We ran RPBE//r²SCAN+rVV10 on the reaction Al(C2H5)2* + F* + Zn(C2H5)2(g) → Al(C2H5)3* + ZnF(C2H5)(g) at a top Al atom (originally bonded to 2 O and 2 F) on amorphous Al2O3 with 7.2 F per nm² (1.11 nm² cell) (remark: not checked against measurements; a state may be metastable; one patch of a glass that a learned potential made; the surface is metastable, as it has a lower form) and found that its ΔE of ligand uptake is 2.17 eV.

We ran r²SCAN+rVV10 on the reaction Zn(NMe2)* + F* + HNMe2(g) → Zn(NMe2)2* + HF(g) at a top Zn atom (originally bonded to 4 F and 1 O) on fluorine-passivated wurtzite ZnO(10-10) with 11.9 fluorine atoms per nm² (A = 1.34 nm² per surface cell) (remark: not checked against measurements; the last uptake includes an O atom's return to its site; the surface is metastable, as it has a lower form) and found that its ΔE of ligand uptake is 0.47 eV.

We ran r²SCAN+rVV10 on the reaction HfCl* + F* + HCl(g) → HfCl2* + HF(g) at a top Hf atom (originally bonded to 5 F and 1 O) on amorphous-phase HfO₂, θ(F) = 6.7 nm⁻² (A = 1.19 nm² per surface cell) (remark: not checked against measurements; a state may be metastable; one patch of a glass that a learned potential made; the surface is metastable, as it has a lower form) and found that its ΔE of ligand uptake is 0.26 eV.

When the reaction In* + F* + C2H6(g) → In(C2H5)* + HF(g) at a top In atom (originally bonded to 3 O and 3 F) on In₂O₃(111) (bixbyite, Ia-3, fluorinated surface, 3.4 F/nm²) (A = 1.78 nm² per surface cell) is calculated with rev-vdW-DF2//r²SCAN+rVV10 (remark: not checked against measurements; a state may be metastable), the ΔE of ligand uptake is 1.89 eV.

When the reaction CoI* + Cl* + HI(g) → CoI2* + HCl(g) at a top Co atom (originally bonded to 5 Cl) on CoCl₂(10-14) (A = 1.49 nm² per surface cell) is calculated with rev-vdW-DF2//r²SCAN+rVV10 (remark: not checked against measurements), the ΔE of ligand uptake is -0.25 eV.

We ran RPBE//r²SCAN+rVV10 on the reaction Ni(OiPr)* + Cl* + iPrOH(g) → Ni(OiPr)2* + HCl(g) at a top Ni atom (originally bonded to 5 Cl) on NiCl₂(10-14) (A = 1.44 nm² per surface cell) (remark: not checked against measurements) and found that its ΔE of ligand uptake is 1.19 eV.

We ran r²SCAN+rVV10 on the reaction AlBr2* + F* + HBr(g) → AlBr3* + HF(g) at a top Al atom (originally bonded to 5 F) on α-AlF₃(01-12), five-coordinated site (A = 1.92 nm² per surface cell) (remark: not checked against measurements; a state may be metastable) and found that its ΔE of ligand uptake is 1.92 eV.

When the reaction Zr(OCH3)2* + F* + CH3OH(g) → Zr(OCH3)3* + HF(g) at a top Zr atom (originally bonded to already come out onto the surface, 6.4 Å from its site, and has 6 F) on fluorinated monoclinic ZrO₂(-111) surface at a F coverage of 18.0 nm⁻² (reconstructed surface, 1.33 nm² cell) is calculated with ωB97M-V//r²SCAN+rVV10 (remark: not checked against measurements; includes a rearrangement of the surface; the surface has many rebuilt forms, and lower ones may exist; the surface is metastable, as it has a lower form), the ΔE of ligand uptake is 0.22 eV.

We ran RPBE//r²SCAN+rVV10 on the reaction In(OCH3)2* + F* + Si(CH3)3(OCH3)(g) → In(OCH3)3* + SiF(CH3)3(g) at a top In atom (originally bonded to 6 F) on InF₃(01-12) (A = 1.17 nm² per surface cell) (remark: not checked against measurements) and found that its ΔE of ligand uptake is 0.09 eV.

We ran RPBE//r²SCAN+rVV10 on the reaction Zn* + F* + Hhfac(g) → Zn(hfac)* + HF(g) at a top Zn atom (originally bonded to 5 F) on ZnF₂(110) (A = 1.65 nm² per surface cell) (remark: not checked against measurements) and found that its ΔE of ligand uptake is 0.85 eV.

When the reaction Sc(acac)2* + F* + Sn(acac)2(g) → Sc(acac)3* + SnF(acac)(g) at a top Sc atom (originally bonded to 6 F) on ScF₃(100) (6-fold coordinated site) (A = 1.62 nm² per surface cell) is calculated with RPBE//r²SCAN+rVV10 (remark: not checked against measurements; a state may be metastable; crowded by its periodic images), the ΔE of ligand uptake is 2.04 eV.

When the reaction Ga* + F* + Sn(acac)2(g) → Ga(acac)* + SnF(acac)(g) at a top Ga atom (originally bonded to 5 F) on GaF3(01-12) at its fivefold site (2.01 nm² cell) is calculated with HSE06-D3(BJ)//r²SCAN+rVV10 (remark: not checked against measurements), the ΔE of ligand uptake is -1.39 eV.